Simulation summary

A neutral Zr-on-Rh antisite defect in CuRhSi<sub>2</sub>Zr (space group I-4m2) (25-site supercell, all Δμ = 0 relative to the elemental phases) was studied in PET-OMat-S (machine-learned potential), where its E<sub>f</sub> equals 2.11 eV.
Within BEEF-vdW, a neutral Sn monovacancy (site 2 of 4) in ordered Sn<sub>0.5</sub>Ge<sub>0.5</sub>Se (space group Cm) (48-site supercell, all Δμ = 0 relative to the elemental phases) (remark: doubtful: it includes the strain energy of another functional's geometry) is found to have an E<sub>f</sub> of 0.89 eV.
Within r²SCAN, As at the Te position (site 1 of 3) in ordered Hg<sub>0.2</sub>Zn<sub>0.8</sub>Te (space group I-4m2) (sublattice concentration 1/25) is found to have a computed maximum bandgap in the neighbourhood of the Fermi energy of 1.130 eV and a computed E<sub>LUMO</sub> − E<sub>HOMO</sub> of 0.000 eV.
The (100) surface of GeSbTa (space group P4/nmm) (d<sub>slab</sub> = 5.6 Å) was studied in HSE, where its average DOS within approximately ±0.2 eV of the Fermi level equals 0.678 states/eV per atom.
AsSc<sub>2</sub> (space group P-62m) was studied in GGA-PBEsol, where its average DOS within approximately ±0.2 eV of the Fermi level equals 1.239 states/eV per atom.
Within GGA-PBEsol, the (010) surface of Ti3Ru (space group Cmcm) (17.7 Å film) is found to have an E<sub>surf</sub> of 2.15 J/m2.
Within HISS, the (100) surface of Br<sub>5</sub>Cs<sub>2</sub>MoO (space group I4mm) (d<sub>slab</sub> = 3.7 Å) is found to have a magnetization M of 0.11 μB per atom.
Within GGA-PBEsol, B at the Al position in AlN<sub>3</sub>SiZn (space group P1) (sublattice concentration 1/6) (remark: doubtful: it relaxed to a cell whose proportions differ from the given one's by over 8%) is found to have an energy of substitution of 1.80 eV.
Hg<sub>3</sub>N<sub>2</sub>V<sub>12</sub>Zn (space group I4mm) was studied in GGA-PBEsol, where its formation energy from the elements equals -0.28 eV/atom.
Within GGA-PBEsol, the (10-11) surface of Co<sub>6</sub>Ge<sub>6</sub>Li (space group P6/mmm) (d<sub>slab</sub> = 3.7 Å) is found to have an E<sub>surf</sub> of 1.69 J/m2.
Within rev-vdW-DF2, Nb<sub>3</sub>S<sub>8</sub>W (space group Cm) is found to have a lattice constant a of 5.698 angstrom, a length of lattice vector b of 3.288 angstrom, a c-axis length of 24.34 angstrom, a crystallographic density D<sub>x</sub> of 5.253 g/cm³, an average nearest-neighbor distance of 2.461 angstrom and an average bond length from W to its 6 closest atoms of 2.442 angstrom.
The (101) surface of Ga<sub>3</sub>Ta<sub>5</sub> (space group I4/mcm) (d<sub>slab</sub> = 11.3 Å) was studied in HSE (remark: doubtful: it includes the strain energy of another functional's geometry), where its E<sub>surf</sub> equals 2.44 J/m2.
Within PET-MAD-S 1.6 (machine-learned potential), a neutral Ga-on-Rh antisite defect in CuGaRhTa (space group F-43m) (32-site supercell, all Δμ = 0 relative to the elemental phases) is found to have an E<sub>f</sub> of 2.45 eV.
Within HISS, the (110) surface of TaCoNiAl (space group F-43m) (8.3 Å film) is found to have a computed band gap of 0.00 eV.
The (100) surface of NbNiSi<sub>2</sub> (space group P4/nmm) (d<sub>slab</sub> = 7.1 Å) was studied in MACE-MPA-0 (machine-learned potential), where its E<sub>surf</sub> equals 2.25 J/m2.
The (100) surface of GaInTe<sub>3</sub> (space group C2) (d<sub>slab</sub> = 19.1 Å) was studied in HISS+SOC (remark: doubtful: the cell's symmetry or starting geometry may have kept it from a lower structure), where its computed band gap equals 1.15 eV.
The (110) surface of TaV<sub>2</sub>W<sub>3</sub> (space group P4/mmm) (d<sub>slab</sub> = 8.8 Å) was studied in GGA-PBEsol, where its average DOS within approximately ±0.2 eV of the Fermi level equals 0.886 states/eV per atom.
The (010) surface of HgZnS2 (space group Cm) (9.8 Å film) was studied in HSE, where its computed E<sub>g</sub>^dir equals 2.187 eV.
Within GGA-PBEsol, Cd<sub>4</sub>HgS<sub>3</sub>Se<sub>2</sub> (space group R3m) is found to have a formation energy from the elements of -0.50 eV/atom.
Within MGGAC, Co<sub>2</sub>Sc<sub>2</sub>Zn (space group Immm) is found to have a computed band gap of 0.00 eV.
Within r²SCAN, CHf<sub>3</sub>N<sub>5</sub>Zr<sub>3</sub> (space group Pmm2) is found to have a lattice constant a of 3.239 angstrom, a length of lattice vector b of 4.564 angstrom and a c-axis length of 9.729 angstrom.
S<sub>3</sub>SeTaW (space group P1) was studied in SOGGA, where its average DOS within approximately ±0.4 eV of the Fermi level equals 0.457 states/eV per atom.
Within r2SCAN+D3(BJ), As<sub>3</sub>BiLa<sub>4</sub>O<sub>4</sub>Ti<sub>2</sub>Zn<sub>2</sub> (space group Fmm2) is found to have an average DOS within approximately ±0.4 eV of the Fermi level of 0.494 states/eV per atom.
Within SevenNet-0 (machine-learned potential), the (010) surface of Bi4SeTe5 (space group C2/m) (8.7 Å film) is found to have an E<sub>surf</sub> of 0.21 J/m2.